* a-InGaZnO (In:Ga:Zn = 2:1:3), Zn atom (bonded to 4 O at 1.92 to 2.07 Å) (the 3rd highest in coupling of 3 such), pristine, quenched model 2: HSE06 on r2SCAN geometries (remark: such values missed their lab check; a learned potential made the glass) C_Q (e²qQ/h) of ⁶⁷Zn 16.3 MHz
* clean Cu(111) versus β-Si3N4(0001) with surface densities of 6.0 nm⁻² OH and 6.0 nm⁻² NH, initial uptake of HfCl4 after the inhibitor (dimethylamino)trimethylsilane (100 Pa; a layer with a one-molecule gap in each cell wherever it stays), P_prec = 10 Pa: transition-state theory on r2SCAN+rVV10 (no better than guessing on published processes) (remark: this method missed its lab check on sticking probabilities; first steps on ideal surfaces, not a film's selectivity; the limits are for a further step that takes 1 s or no time; the slab has a lower form; this approach missed its lab check on selectivity; uptake on hydroxylated Si3N4 is rough) lower bound on log₁₀(r_Cu(111)/r_Si3N4) for hydroxylated Si3N4 at 150 °C -3.0, lower bound on log₁₀(r_Cu(111)/r_Si3N4) for hydroxylated Si3N4 at 250 °C -5.5, lower bound on log₁₀(r_Cu(111)/r_Si3N4) for hydroxylated Si3N4 at 350 °C -7.2, log₁₀ of uptake rate on Cu(111) over hydroxylated Si3N4 (upper limit, 150 °C) 0.0, log₁₀ of uptake rate on Cu(111) over hydroxylated Si3N4 (upper limit, 250 °C) 2.3, log₁₀ of uptake rate on Cu(111) over hydroxylated Si3N4 (upper limit, 350 °C) 2.7
* H2O2-mediated oxidation of the SiGe model compound GeH(SiH3)F–H at the Ge–H bond in water, 3 extra explicit H2O, [etchant] = 1 M, multistep oxidation pathway: PBE0-D3(BJ)/SMD//B3LYP-D4 (remark: this method missed its lab check) relative Gibbs energy of the pre-reactive complex (25 °C, separated reactants as zero) 25.4 kJ/mol, free energy of the adduct intermediate relative to the isolated reactants at 25 °C 61.7 kJ/mol, ΔG(isolated reactants → TS2) at 25 °C (H-O forms while Ge-H and O-O break in TS2) 127.1 kJ/mol, G_rel of the product complex (25 °C, reference: infinitely separated reactants) -359.1 kJ/mol
* gas-phase bond cleavage in GaBr2⁻ yielding GaBr + Br⁻: ωB97M-V//ωB97X-D3(BJ) (remark: not checked against measurements) dissociation energy at 0 K 1.36 eV
* monoclinic HfO2 (space group P21/c), interstitial F next to interstitial H, charge -1, spin 1/2, about C1 symmetry, nucleus: Hf with 7 O at 2.04 to 2.25 Å, 5.67 Å from the atom with the most spin: DFT-HSE06 (remark: hardly checked against measurements for such a metal; this charge is never the stable one; the orbital term is left out, and may be large; the isotropic part lacks core polarization) isotropic hyperfine coupling constant of ¹⁷⁷Hf 15.3 MHz, ¹⁷⁷Hf anisotropic hyperfine parameter b (A∥ = a + 2b) -0.34 MHz
* amorphous In-Ga oxide (In:Ga = 3:1), O atom (bonded to 2 In and 1 Ga; 2.84 Å from the defect) at an O vacancy (charge 0; the missing O was bonded to 2 In and 1 Ga; nearest metals Ga at 1.6 Å, In at 2.0 Å, In at 2.2 Å, Ga at 3.0 Å and In at 3.5 Å): DFT-r2SCAN (remark: not checked against measurements; a learned potential made the glass; with the core hole its sign may differ) initial-state oxygen 1s core-electron binding energy minus its mean value in the film without defects 0.26 eV, initial-state O 1s core-level shift (CLS) from the same atom's binding energy in the pristine structure 0.17 eV
* Ce-doped o-HfO2 (Pca2₁) at 12.5% cation substitution with clustered dopants, unstrained Hf28Ce4O64 supercell: DFT-r2SCAN a 5.286 angstrom, lattice constant b 5.087 angstrom, lattice constant c 5.120 angstrom
* bare W(110), C atom (bonded to 2 C, and to 3 W of the surface; one of 2 alike) of intact adsorbed 3-hexyne, coverage 0.88 per nm²: RPBE ΔSCF on r2SCAN+rVV10 geometries (remark: not checked against measurements) core-level C 1s binding-energy shift (relative to C bonded to 2 C in gaseous hexyne, after adding the adsorbate-free surface's work function) -0.92 eV
* BN (space group #216), Y atom occupying a B lattice site, charge-neutral: DFT-r2SCAN Y self-force constant (same in all directions) 37.9 eV/Å²
* AlH(CH3)2Cl* → AlH(CH3)Cl* + CH3* on Al-terminated Al3Ta(110): harmonic transition-state theory on RPBE//rev-vdW-DF2 log10 k_f(200 °C) in s⁻¹ 1.7, log10 k_f(300 °C) in s⁻¹ 3.3, log10 k_f(400 °C) in s⁻¹ 4.5, common logarithm of the rate constant of the back reaction in s⁻¹ per site, at 300 °C and unit coverages 1.4
* (2×1) Si(100) with H on every dimer atom, one each, plus 1.7 adsorbed HF per nm², 1.18 nm² slab cell: HSE06//r2SCAN+rVV10 (remark: a rebuilt layer, which a real surface needn't reach; r2SCAN+rVV10 missed its lab check on level shifts) E_VBM − E_vac for the upper half of the slab -5.69 eV, E_CBM − E_vac for the slab's top half -3.78 eV
* NH3 adsorbed on α-cristobalite SiO2(101) with 4.9 F per nm², coverage 0.61 per nm², intact: r2SCAN+rVV10 closest nonbonded contact between adsorbate N and surface Si 3.23 angstrom, largest Δd(N-H) on adsorption 0.002 angstrom
* reaction Ni(CO)4(g) + Al(CH3)3(g) → NiAl(s) + 3/2 C2H6(g) + 4 CO(g): optB88-vdW//rev-vdW-DF2 (remark: this method missed its lab check, putting depositions too far uphill) ZPE-uncorrected reaction energy (electronic energies only) 0.69 eV, reaction Gibbs energy at 200 °C with all gaseous species at partial pressures of 1 bar -1.30 eV, reaction Gibbs energy at 300 °C with all gaseous species at partial pressures of 1 bar -1.69 eV, reaction Gibbs energy at 400 °C with all gaseous species at partial pressures of 1 bar -2.08 eV
* O-vacancy defect near the interface between GeO2 and Ge(001), 0.6 Å into the amorphous GeO2 from interface 1, total charge 0, reaction: Ge-Ge + HF → Ge-F + H-Ge: HISS + transition-state theory with a kT/h prefactor (remark: one path at one site in one model; the bonds that change differ from those named; may include a change elsewhere in the stack; not checked against measurements) log10(k_forward [s⁻¹]), ZPE included, at 125 °C -1.5, log10(k_forward [s⁻¹]), ZPE included, at 400 °C 4.6
* gaseous SiF2ClI, name: chlorodifluoroiodosilane: binary-encounter-Bethe (BEB) theory on Hartree-Fock orbitals with an ωB97M-V threshold (remark: not checked against measurements) total electron-impact ionization cross section Q_ion(12 eV) 0.550 Å², total electron-impact ionization cross section Q_ion(15 eV) 1.83 Å², total electron-impact ionization cross section Q_ion(20 eV) 4.20 Å², total electron-impact ionization cross section Q_ion(30 eV) 7.81 Å², total electron-impact ionization cross section Q_ion(50 eV) 10.8 Å², total electron-impact ionization cross section Q_ion(70 eV) 11.4 Å²
* Al9FeMg3Si5 (space group #189), r2SCAN-optimized geometry: r2SCAN + Boltzmann transport with a constant mean free path (remark: this method missed its lab check) Hall carrier density at 295 K from the absolute value of the average Hall coefficient 2.72 ×10²² cm⁻³, Hall mobility per nanometre of carrier mean free path (T = 295 K) 0.770 cm²/Vs
* amorphous indium gallium oxide with an atomic In:Ga ratio of 1:2, In atom (neighbours O at 2.11, 2.13, 2.15 and 2.19 Å; H at 1.83 Å; nearest metal Ga at 3.09 Å; 1.83 Å from the defect) at an O vacancy holding one H (charge +1; as H on metal; the missing O was bonded to 1 In and 3 Ga; nearest metals Ga at 2.1 Å, Ga at 2.1 Å, In at 2.2 Å, Ga at 2.4 Å and Ga at 3.2 Å): HSE06 ΔSCF on r2SCAN geometries (remark: not checked against measurements; a learned potential made the glass; without the cell's charged background, about 0.2 eV higher per unit of positive charge) E_B(In 3d) − ⟨E_B(In 3d, defect-free film)⟩ 0.27 eV
* cleavage of the CFI–Br bond in gas-phase CFBrI: r2SCAN-D4//ωB97X-D3(BJ) (remark: not checked against measurements) energy required to break the bond at T = 0 K 2.29 eV
* the gas-phase dissociative ionization e⁻ + ZnMe(hmds) → Zn(hmds) + CH3⁺ + 2 e⁻, hmds: bis(trimethylsilyl)amido: B2GP-PLYP-D3(BJ)//ωB97X-D3(BJ) (remark: not checked against measurements) E_th (thermochemical, 0 K) 12.98 eV
* diffusion of the Al vacancy along the metastable form of the coincidence interface of Al-terminated θ-CuAl2(001) with Ta-terminated WC-type TaN(0001), 3:15 lattice match, 15° rotation, strains of 0.1% and -3.7% in TaN: DFT-PBEsol (remark: the same calculation in r2SCAN missed its lab check; an idealized interface; may depend on the cell's width; the clean interface may be only metastable) E_seg relative to the same defect in bulk CuAl2 (negative = bound) -1.18 eV
* amorphous Ga2O3, Ga atom (with a share of the trapped electrons; neighbours O at 1.89, 1.91 and 1.93 Å; nearest metal Ga at 2.37 Å; 3.17 Å from the defect) at interstitial H (charge -1; as a hydroxyl; nearest metals Ga at 2.4 Å, Ga at 2.7 Å, Ga at 2.8 Å, Ga at 2.9 Å and Ga at 3.1 Å): LAK on r2SCAN geometries (remark: such values missed their lab check; a learned potential made the glass; metals trap two of the electrons, and in HSE06 such forms are almost never as stable as charge +1) nuclear quadrupole coupling constant C_Q of ⁷¹Ga -29.0 MHz, η (EFG) 0.30
* Ga interstitial in a-Al2O3, mean of per-cell minimum-energy sites: r2SCAN+rVV10 on r2SCAN geometries (remark: not checked against measurements; a learned potential made the glass; charge or spin leaves the guest in some cells) ε(+/0) − E_v 3.92 eV
* amorphous Ga-Zn oxide (Ga:Zn = 5:1), O atom (bonded to 4 Ga at 1.91 to 2.16 Å), defect-free, quenched sample 1: HSE06 on r2SCAN geometries (remark: such values missed their lab check; a learned potential made the glass) NQCC C_Q for ¹⁷O -2.73 MHz
* bilayer of WSSe (Se-W-S from the bottom) on MoSe2 midway between AbA BaB and AbA CbC stacking, site order bottom to top, uppercase = anion, coherently strained layers: HSE06-D3(BJ) on r2SCAN+rVV10 geometries (remark: not checked against measurements) potential step (top vacuum minus bottom vacuum) -709.1 mV
* TiN (space group #225), vacancy-assisted Co migration, replacing nitrogen, with a nitrogen-site vacancy as its partner: DFT-r2SCAN Q_B(Co, TS) from Bader charge analysis -1.04 e, magnetic moment of Co at the transition state 0.0 μB, relaxation volume ΔV_rel at the transition state 13.5 Å³, shortest Co-N interatomic distance at the saddle point 1.85 angstrom, shortest Co-Ti interatomic distance at the saddle point 2.19 angstrom
* GaP, O atom occupying a P lattice site, charge -1, defect conc. 1E20 cm-3, w/o free-carrier scattering: PBEsol (partly with r2SCAN force constants) + T-matrix and Boltzmann transport (remark: the same calculation in r2SCAN missed its lab check on dopants that give free carriers; the defect's scattering is probably a little low; from a small supercell, whose images affect the defect strongly) lattice thermal conductivity κ_L at room temperature including only the force-constant perturbation of the defect 37.6 W/mK
* Ge-doped m-Hf0.5Zr0.5O2 (P21/c), 6.25 cat% Ge, epitaxially strained to the (111) plane of the polar phase at +2% biaxial strain, in its own lowest-energy orientation, single Hf15Zr15Ge2O64 SQS: HSE06 on r2SCAN+rVV10 geometries (remark: not checked against measurements) ΔE relative to the polar Pca2_1 film 6.8 meV per formula unit
* polar Pca2₁ phase of ZrO2 with 6.25 cat.% Lu and compensating vacancies on 1.56% of O sites, (001) film, -2% biaxial strain, one Zr30Lu2O63 SQS: DFT-r2SCAN (remark: not checked against measurements) mean static dielectric constant at fixed strain 24.0, static dielectric constant normal to the film at fixed strain 27.5, average high-frequency dielectric constant ε_∞ 4.97, ε_11^S (static, a = long axis) 20.2, static dielectric constant along b at fixed strain 24.3, ε_c at fixed strain (static, polar axis) 27.5
* monoclinic (P21/c) ZrO2 with Si on 6.25% of the cation sites, clamped to the polar phase's (001) plane at -2% biaxial strain, in its own lowest orientation, one quasi-random Zr30Si2O64 cell: DFT-r2SCAN (remark: not checked against measurements; the monoclinic phase is strongly distorted) mean static dielectric constant at fixed strain 19.4, zero-frequency out-of-plane permittivity, strain-clamped, with the long axis along the film normal and an in-plane twofold axis 17.6, average high-frequency dielectric constant ε_∞ 4.74, smallest principal component of the clamped static dielectric tensor 16.8, intermediate principal clamped static permittivity ε^S 18.6, maximum principal static dielectric constant, strain-clamped 22.8
* Al2O3 on GaN(0001), O atom (bonded to 2 Al at 1.80 to 1.81 Å and 1 Ga at 2.05 Å; 1.5 Å from the defect's centre; 0.8 Å into the amorphous Al2O3 from the interface at the Ga face (0001) of GaN) at an O vacancy (charge +2; 0.8 Å into the amorphous Al2O3 from the interface at the Ga face (0001) of GaN) in a stack: HSE06 ΔSCF (remark: atoms' shifts narrowly missed their lab check; one small model of the interface; the glass has partly ordered; includes a wider rearrangement of the stack) O 1s CLS vs. mean BE inside defect-free a-Al2O3 0.82 eV
* zinc blende GaN doped with 8.33% La on the cation sites, 0 GPa, Ga44La4N48 quasirandom supercell, single configuration: r2SCAN+rVV10 (remark: not checked against measurements; sensitive to the k-mesh or electronic state) energy referenced to the wurtzite polymorph 17.3 meV per formula unit
* rhombohedral AlF3, C atom occupying an Al lattice site: DFT-HSE06 nearest-neighbour C–F distance, charge state -2 1.25 angstrom, off-centre displacement of the C atom at charge -2 1.59 angstrom, nearest-neighbour C–F distance, charge state -3 1.35 angstrom, off-centre displacement of the C atom at charge -3 1.80 angstrom